Simulation summary

Formula & Case & Method & Remark & Site-to-site spread (1σ) in formation energy next to voids for charge state 0 [eV] & Site-to-site spread (1σ) in formation energy next to voids for charge state -1 [eV] & Site-to-site spread (1σ) in formation energy next to voids for charge state -2 [eV] \\
\hline
interstitial molecular O₂ in amorphous InGaZnO₄ quenched at 3 K/ps & relative to O₂ in the gas phase, for EF at the conduction band minimum & HISS & a learned potential made the glass; not checked against measurements, and a related check on crystals missed; without dispersion & 0.25 & 0.25 & 0.36 \\